ordered AuGaSe1.5S0.5 (space group C2, monoclinic) (at 600 K) was studied in r²SCAN, where its lattice thermal conductivity along the a axis equals 0.50 W/(m·K), its κ_lat (b axis) equals 0.50 W/(m·K) and its c-axis lattice thermal conductivity equals 0.33 W/(m·K).

As2 In1 La1 O8 (space group I-4, tetragonal) (at 600 K) was studied in r²SCAN, where its lattice contribution to the thermal conductivity equals 1.3 W/(m·K), its isotopically pure lattice thermal conductivity equals 1.3 W/(m·K), its κL at 100 nm grain size equals 1.2 W/(m·K), its thermal diffusivity due to phonons equals 0.41 mm²/s, its constant-volume volumetric heat capacity ρc_v equals 3.12 MJ/(m³ K) and its heat-capacity-weighted relative anharmonic linewidth (% of phonon frequency) equals 6.1.

CuAl2CrTi2S8 (space group Cm) (at 300 K) was studied in r²SCAN, where its lattice thermal conductivity along the a axis equals 8.2 W/(m·K), its κ_lat (b axis) equals 8.2 W/(m·K) and its c-axis lattice thermal conductivity equals 8.0 W/(m·K).

C2 Cs2 Pt1 (space group P-3m1, trigonal) (at 600 K) was studied in r²SCAN, where its lattice thermal conductivity along the a axis equals 0.54 W/(m·K), its κ_lat (b axis) equals 0.54 W/(m·K) and its c-axis lattice thermal conductivity equals 6.8 W/(m·K).

Within r²SCAN, zinc orthosilicate (space group I-42m, tetragonal) (at 300 K) is found to have a lattice contribution to the thermal conductivity of 20 W/(m·K), an isotopically pure lattice thermal conductivity of 21 W/(m·K), a κL at 100 nm grain size of 8.7 W/(m·K), a thermal diffusivity due to phonons of 8.3 mm²/s, a constant-volume volumetric heat capacity ρc_v of 2.37 MJ/(m³ K) and a heat-capacity-weighted relative anharmonic linewidth (% of phonon frequency) of 1.3.

Within r²SCAN, Ce4 N2 Se3 (space group C2/c, monoclinic) (at 600 K) is found to have a lattice contribution to the thermal conductivity of 1.2 W/(m·K), an isotopically pure lattice thermal conductivity of 1.2 W/(m·K), a κL at 100 nm grain size of 0.98 W/(m·K), a thermal diffusivity due to phonons of 0.70 mm²/s, a constant-volume volumetric heat capacity ρc_v of 1.67 MJ/(m³ K) and a heat-capacity-weighted relative anharmonic linewidth (% of phonon frequency) of 3.0.

Gd2 S2 Te1 (space group P-3m1, trigonal) (at 600 K) was studied in r2SCAN+rVV10, where its lattice thermal conductivity along the a axis equals 1.7 W/(m·K), its κ_lat (b axis) equals 1.7 W/(m·K) and its c-axis lattice thermal conductivity equals 1.9 W/(m·K).

Within r2SCAN+rVV10, tin(II) oxide (space group Pmn2_1, orthorhombic) (at 300 K) is found to have a lattice contribution to the thermal conductivity of 13 W/(m·K), an isotopically pure lattice thermal conductivity of 14 W/(m·K), a κL at 100 nm grain size of 6.4 W/(m·K), a thermal diffusivity due to phonons of 7.2 mm²/s, a constant-volume volumetric heat capacity ρc_v of 1.86 MJ/(m³ K) and a heat-capacity-weighted relative anharmonic linewidth (% of phonon frequency) of 1.5.

Within r²SCAN, CuBS2 (space group P21) (at 300 K) is found to have a lattice contribution to the thermal conductivity of 2.1 W/(m·K), an isotopically pure lattice thermal conductivity of 2.1 W/(m·K), a κL at 100 nm grain size of 1.5 W/(m·K), a thermal diffusivity due to phonons of 1.0 mm²/s, a constant-volume volumetric heat capacity ρc_v of 2.08 MJ/(m³ K) and a heat-capacity-weighted relative anharmonic linewidth (% of phonon frequency) of 3.2.

Within r²SCAN, PtAlCrO6 (space group P42nm) (at 600 K) (remark: metallic, and in good metals electrons carry most of the heat; the lattice part leaves out scattering by electrons, so may be too high) is found to have a lattice contribution to the thermal conductivity of 13 W/(m·K), an isotopically pure lattice thermal conductivity of 13 W/(m·K), a κL at 100 nm grain size of 7.8 W/(m·K), a thermal diffusivity due to phonons of 3.3 mm²/s, a constant-volume volumetric heat capacity ρc_v of 3.86 MJ/(m³ K) and a heat-capacity-weighted relative anharmonic linewidth (% of phonon frequency) of 1.7.

Within r²SCAN, Al1 Ca2 Mn1 Se5 (space group Cmc2_1, orthorhombic) (at 300 K) (remark: metallic, and in good metals electrons carry most of the heat; the lattice part leaves out scattering by electrons, so may be too high) is found to have a lattice thermal conductivity along the a axis of 1.9 W/(m·K), a κ_lat (b axis) of 0.62 W/(m·K) and a c-axis lattice thermal conductivity of 0.76 W/(m·K).

Within r²SCAN, magnesium orthostannate (space group P4_122, tetragonal) (at 300 K) is found to have a lattice contribution to the thermal conductivity of 17 W/(m·K), an isotopically pure lattice thermal conductivity of 18 W/(m·K), a κL at 100 nm grain size of 6.9 W/(m·K), a thermal diffusivity due to phonons of 6.4 mm²/s, a constant-volume volumetric heat capacity ρc_v of 2.66 MJ/(m³ K) and a heat-capacity-weighted relative anharmonic linewidth (% of phonon frequency) of 0.90.

Within r2SCAN+rVV10, Mn3 Pt1 S8 (space group R-3m, rhombohedral) (at 300 K) is found to have a lattice thermal conductivity along the a axis of 35 W/(m·K), a κ_lat (b axis) of 35 W/(m·K) and a c-axis lattice thermal conductivity of 3.1 W/(m·K).

C1 N1 (space group Pnnm, orthorhombic) (at 600 K) was studied in r²SCAN, where its lattice thermal conductivity along the a axis equals 120 W/(m·K), its κ_lat (b axis) equals 99 W/(m·K) and its c-axis lattice thermal conductivity equals 270 W/(m·K).

Ca1 Hf1 O8 V2 (space group I-4m2, tetragonal) (at 300 K) was studied in r²SCAN, where its lattice contribution to the thermal conductivity equals 4.6 W/(m·K), its isotopically pure lattice thermal conductivity equals 4.6 W/(m·K), its κL at 100 nm grain size equals 3.7 W/(m·K), its thermal diffusivity due to phonons equals 1.9 mm²/s, its constant-volume volumetric heat capacity ρc_v equals 2.44 MJ/(m³ K) and its heat-capacity-weighted relative anharmonic linewidth (% of phonon frequency) equals 3.0.

K5ScO4 (space group Pmmn) (at 300 K) was studied in r²SCAN, where its lattice contribution to the thermal conductivity equals 2.0 W/(m·K), its isotopically pure lattice thermal conductivity equals 2.0 W/(m·K), its κL at 100 nm grain size equals 1.6 W/(m·K), its thermal diffusivity due to phonons equals 1.1 mm²/s, its constant-volume volumetric heat capacity ρc_v equals 1.78 MJ/(m³ K) and its heat-capacity-weighted relative anharmonic linewidth (% of phonon frequency) equals 5.0.